Crystal; Symmetry; Case; Functional; Remark; Maximum zone-center phonon frequency (no LO-TO splitting) [cm⁻¹]
LiNbO3-type zinc metagermanate; -; -; GGA-PBEsol; without LO-TO splitting; 716
KBaSeCl; P4/mmm; -; GGA-PBEsol; without LO-TO splitting; 158
ZrAg3F7; Cm, monoclinic; -; SevenNet-0 (machine-learned potential); without LO-TO splitting; 514
Li4LuLa3O4; I4mm, tetragonal; at the lattice parameters of La3LuAg4O4; SevenNet-l3i5 (machine-learned potential); without LO-TO splitting; 572